La4Ni4Fe3RuAl8 [I-42m]
functional: SevenNet-l3i5 (machine-learned potential)
remark: doubtful: the cell and its end members may not have kept one structure
energy of mixing ΔE_mix (reference states: LaNiRuAl₂ and LaNiFeAl₂, both in space group P4/nmm): 8.160 meV/atom

La₂Ni₂FeRuAl₄ [P-4m2, No. 115]
functional: r²SCAN
remark: doubtful: it includes the strain energy of another functional's geometry
energy of mixing ΔE_mix (reference states: LaNiRuAl₂ and LaNiFeAl₂, both in space group P4/nmm): -18.49 meV/atom